compound & system & theory & remark & result \\
\hline
indium vacancy with 2 incorporated hydrogen atoms near the interface of amorphous HfO$_2$ on amorphous In$_3$GaZn$_2$O$_8$ & d$_{int}$ = 3.2 Å (in a-In$_3$GaZn$_2$O$_8$, from interface #1) & hybrid DFT (HSE06) & one site in one model & net spin moment (charge state +3) 2 μB; largest Hirshfeld spin of one atom, on O (charge state +3) 0.96 μB \\
substitutional Si at the C site near the interface between SiO$_2$ and the polar faces of 4H-SiC & interface 2: SiO$_2$ on the (000-1) C-polar face of 4H-SiC, site 0.4 Å into the 4H-SiC, 4 Si neighbours & hybrid DFT (HSE06) & one site in one model & net spin moment (charge state +2) 0.00 μB; length of the Si atom's shortest bond, to O (charge state +2) 1.652 Å; intrinsic atomic orbital (IAO) charge of the Si atom (charge state +2) 0.86 e \\
Si(001)/Si$_2$N$_2$O interface & Si dangling bond (backed by three Si, a centre of the Pb family) near the interface, in the silicon, 0.9 Å away from interface 1 & hybrid DFT (HSE06) & one site in one model & net spin moment (charge state -1) 0.00 μB; length of the Si atom's shortest bond, to Si (charge state -1) 2.354 Å; intrinsic atomic orbital (IAO) charge of the Si atom (charge state -1) -0.31 e \\
V_O near the a-Al$_2$O$_3$/a-InGaZnO$_4$ interface & d = 1.4 Å from interface 2 into a-Al$_2$O$_3$, local coordination 3 × Al & hybrid DFT (HSE06) & one site in one model & net spin moment (charge state +2) 0.00 μB; shortest distance across the vacancy, Al-Al (charge state +2) 3.26 Å \\
interstitial H atom close to the interface between SiO$_2$ and Si(001) (model no. 3) & 5.6 Å deep in the amorphous SiO$_2$ measured from interface #1, number of bonds: 1 to O for charge +1 e, 1 to Si for charge -1 e & hybrid DFT (HSE06) & one site in one model & net spin moment (charge state 0) 1 μB; intrinsic atomic orbital (IAO) charge of the H atom (charge state 0) 0.01 e; largest Hirshfeld spin of one atom, on H (charge state 0) 0.75 μB \\
an O vacancy with 2 La in place of Hf and Zr beside it near the interface of orthorhombic Hf0.5Zr0.5O2(100) on amorphous SiO2 & 0.3 Å into the orthorhombic Hf0.5Zr0.5O2 from interface 1 & hybrid DFT (HSE06) & one site in one model & net spin moment (charge state 0) 0.00 μB \\
Bi-for-Se substitution in suspended single-layer SnSe with puckered (phosphorene-like) structure & - & hybrid DFT (HSE06) & such sites, shapes and spins missed their lab check & net spin moment (charge 0) 1 μB; distance from the Bi atom to its nearest neighbour, Sn (charge 0) 3.04 Å; Bader charge of the Bi atom (charge 0) -0.38 e; net spin moment (charge -1) 0.0 μB; distance from the Bi atom to its nearest neighbour, Sn (charge -1) 3.03 Å; Bader charge of the Bi atom (charge -1) -0.56 e \\
defect complex of an oxygen vacancy and an added hydrogen atom near the a-SiO$_2$/a-InGaZnO$_4$ heterointerface (model 2) & d$_{int}$ = 3.4 Å (in a-InGaZnO$_4$, from interface #2) & hybrid DFT (HSE06) & one site in one model; the passivant doesn't stay bonded at the defect & net spin moment (charge state +1) 0.00 μB; length of the H atom's shortest bond, to O (charge state +1) 0.967 Å; intrinsic atomic orbital (IAO) charge of the H atom (charge state +1) 0.39 e \\
V_O near the a-HfO$_2$/a-InGaZnO$_4$ interface & site in the amorphous InGaZnO$_4$ film, 0.1 Å off interface 2, bonds to 2 hafnium, 1 indium and 1 zinc & hybrid DFT (HSE06) & one site in one model & net spin moment (charge state 0) 0.00 μB; shortest distance across the vacancy, Zn-In (charge state 0) 2.81 Å \\
Rh_W defect in a free-standing 2H-WSe$_2$ monolayer & - & hybrid DFT (HSE06) & such sites, shapes and spins missed their lab check & net spin moment (charge -2) 1 μB; distance from the Rh atom to its nearest neighbour, Se (charge -2) 2.41 Å; Bader charge of the Rh atom (charge -2) 0.09 e \\
SiO$_2$ on Si$_{0.75}$Ge$_{0.25}$(110) with the in-plane lattice parameter of the Si$_{0.75}$Ge$_{0.25}$ fixed to that of Si & Si dangling bond (backed by three Si, a centre of the Pb family) near the interface, located in Si$_{0.75}$Ge$_{0.25}$, interface 2 at a distance of 0.8 Å & hybrid DFT (HSE06) & one site in one model & net spin moment (charge state +1) 0.00 μB; length of the Si atom's shortest bond, to Si (charge state +1) 2.309 Å; intrinsic atomic orbital (IAO) charge of the Si atom (charge state +1) 0.14 e \\
bromine atom replacing selenium in a free-standing InSe monolayer & - & hybrid DFT (HSE06) & such sites, shapes and spins missed their lab check & net spin moment (charge +1) 0.0 μB; distance from the Br atom to its nearest neighbour, In (charge +1) 2.84 Å; Bader charge of the Br atom (charge +1) -0.58 e; net spin moment (charge -1) 0.0 μB; distance from the Br atom to its nearest neighbour, In (charge -1) 2.60 Å; Bader charge of the Br atom (charge -1) -0.60 e \\
one Ne atom on free-standing monolayer 1H-MoS2 with one S vacancy in the upper face & at the transition state for passing through & RPBE-D3(0) on r2SCAN+rVV10 geometries & - & net spin moment 0.00 μB; size of the largest atomic moment that opposes the main one (in its PAW sphere) 0.30 μB; size of the largest atomic moment (in its PAW sphere) 0.30 μB \\
near-interface O vacancy in Al$_2$O$_3$/Al$_{0.25}$Ga$_{0.75}$N(0001) & 3.6 Å into amorphous Al$_2$O$_3$ from interface 1 (Ga face, (0001), of Al$_{0.25}$Ga$_{0.75}$N), site bonded to 3 Al & hybrid DFT (HSE06) & one site in one model & net spin moment (charge state +1) 1 μB; shortest distance across the vacancy, Al-Al (charge state +1) 3.41 Å; largest Hirshfeld spin of one atom, on Al (charge state +1) 0.39 μB \\
isolated Br atom on suspended pristine monolayer h-BN & at the top of the permeation barrier & HSE06-D3(BJ) on r2SCAN+rVV10 geometries & bonds of the sheet break open & net spin moment 1 μB; calculated gap between the filled and empty levels at Γ (in a periodic sheet of 72 atoms) 2.43 eV \\
S-site Si in free-standing 1T-SnS$_2$ single layer & - & hybrid DFT (HSE06) & the same atoms are lower as another defect; such sites, shapes and spins missed their lab check & net spin moment (charge 0) 0.0 μB; distance from the Si atom to its nearest neighbour, S (charge 0) 2.15 Å; Bader charge of the Si atom (charge 0) 0.81 e; net spin moment (charge -1) 1 μB; distance from the Si atom to its nearest neighbour, Sn (charge -1) 2.59 Å; Bader charge of the Si atom (charge -1) -0.01 e \\
O vacancy with added N near the amorphous Al$_2$O$_3$/amorphous InGaZn$_4$O$_7$ interface & d$_{int}$ = 2.2 Å (in a-InGaZn$_4$O$_7$, from interface #1) & hybrid DFT (HSE06) & one site in one model; the passivant doesn't stay bonded at the defect & net spin moment (charge state +4) 1 μB; length of the N atom's shortest bond, to O (charge state +4) 1.128 Å; intrinsic atomic orbital (IAO) charge of the N atom (charge state +4) 0.04 e; largest Hirshfeld spin of one atom, on N (charge state +4) 0.47 μB \\
Al_Te defect in a free-standing 2H-MoTe$_2$ monolayer & - & hybrid DFT (HSE06) & the spin is unsure; such sites, shapes and spins missed their lab check & net spin moment (charge +1) 2 μB \\
Si vacancy near the pseudomorphic Si$_{0.75}$Ge$_{0.25}$/Si(001) interface & 0.7 angstroms inside the Si$_{0.75}$Ge$_{0.25}$ from interface 1, at a site with 1 Ge and 3 Si bonds & hybrid DFT (HSE06) & one site in one model & net spin moment (charge state -1) 1 μB; shortest distance across the vacancy, Si-Si (charge state -1) 2.76 Å; largest Hirshfeld spin of one atom, on Si (charge state -1) 0.30 μB \\
isolated Re atom on a suspended pristine 1H-MoS$_2$ monolayer & at its energetically most favourable site & r2SCAN+rVV10 & a lower state that displaces an atom of the sheet isn't counted & net spin moment 1 μB \\
isolated Cl atom on a suspended pristine bilayer of hexagonal SiO$_2$ & at its deepest site & r2SCAN+rVV10 & - & net spin moment 1 μB \\
one NO molecule on a suspended pristine bilayer of hexagonal SiO$_2$ & in its physisorption well on the way out & RPBE-D3(0) on r2SCAN+rVV10 geometries & - & net spin moment 1 μB \\
N substituting for O, with H added, near the a-HfO$_2$/a-InGaZn$_4$O$_7$ interface & d$_{int}$ = 6.7 Å (in a-InGaZn$_4$O$_7$, from interface #1) & hybrid DFT (HSE06) & one site in one model & net spin moment (charge state 0) 0.00 μB \\
V_N + S near the Si$_3$N$_4$/Si(001) interface & in the silicon, 0.1 Å away from interface 1 & hybrid DFT (HSE06) & one site in one model & net spin moment (charge state +1) 0.00 μB; length of the S atom's shortest bond, to Si (charge state +1) 2.208 Å; intrinsic atomic orbital (IAO) charge of the S atom (charge state +1) -0.27 e \\
V_Ga + 3H complex near the amorphous HfO$_2$/amorphous InGa$_3$Zn$_2$O$_8$ interface & d$_{int}$ = 3.0 Å (in a-InGa$_3$Zn$_2$O$_8$, from interface #1) & hybrid DFT (HSE06) & one site in one model & net spin moment (charge state +2) 0.00 μB \\
an adatom of In on free-standing monolayer 2H-MoSe2 & - & hybrid DFT (HSE06) & such sites, shapes and spins missed their lab check & net spin moment (charge +1) 0.0 μB; distance from the In atom to its nearest neighbour, Se (charge +1) 3.08 Å; height of the In atom above the sheet's outer atomic plane (charge +1) 2.39 Å; Bader charge of the In atom (charge +1) 0.75 e; net spin moment (charge 0) 1 μB; distance from the In atom to its nearest neighbour, Se (charge 0) 2.98 Å \\
Co_Mo defect in a free-standing 2H-MoS$_2$ monolayer & - & hybrid DFT (HSE06) & such sites, shapes and spins missed their lab check & net spin moment (charge +2) 1 μB; distance from the Co atom to its nearest neighbour, S (charge +2) 2.29 Å; Bader charge of the Co atom (charge +2) 0.71 e; net spin moment (charge +1) 2 μB; distance from the Co atom to its nearest neighbour, S (charge +1) 2.27 Å; Bader charge of the Co atom (charge +1) 0.73 e \\
O vacancy near where Al$_2$O$_3$ meets the (0001) face of 4H-SiC & amorphous Al$_2$O$_3$ on 4H-SiC(0001) (Si face), interface no. 1, 2.9 Å from the interface into the Al$_2$O$_3$, site with 3 Al nearest neighbours & hybrid DFT (HSE06) & one site in one model & net spin moment (charge state +2) 0.00 μB; shortest distance across the vacancy, Al-Al (charge state +2) 3.92 Å \\
H_ad on free-standing ML h-BN & - & hybrid DFT (HSE06) & such sites, shapes and spins missed their lab check & net spin moment (charge +1) 0.0 μB; distance from the H atom to its nearest neighbour, N (charge +1) 1.03 Å; Bader charge of the H atom (charge +1) 0.43 e; net spin moment (charge 0) 1 μB; distance from the H atom to its nearest neighbour, B (charge 0) 3.70 Å; Bader charge of the H atom (charge 0) 0.00 e \\
S-site Te in free-standing 1T-PtS$_2$ single layer & - & hybrid DFT (HSE06) & such sites, shapes and spins missed their lab check & net spin moment (charge +1) 1 μB; distance from the Te atom to its nearest neighbour, Pt (charge +1) 2.62 Å; Bader charge of the Te atom (charge +1) 0.46 e; net spin moment (charge 0) 0.0 μB; distance from the Te atom to its nearest neighbour, Pt (charge 0) 2.62 Å; Bader charge of the Te atom (charge 0) 0.39 e \\
vanadium on W's site beside C on S's site in free-standing monolayer 2H-WS2 & - & hybrid DFT (HSE06) & such sites, shapes and spins missed their lab check & net spin moment (charge +1) 2 μB; distance from the V atom to its nearest neighbour, C (charge +1) 1.96 Å; Bader charge of the V atom (charge +1) 1.48 e; distance from the C atom to its nearest neighbour, V (charge +1) 1.96 Å; Bader charge of the C atom (charge +1) -0.98 e; net spin moment (charge 0) 1 μB \\